DFT-r2SCAN run on corundum (alumina), beryllium replacing aluminum, C3-symmetric defect with net charge +2 (remark: the ground state's spin is unsure) finished: mean distance from Be to 3 O neighbours (for the defect's Be) = 1.582 Å, net spin moment = 3 μB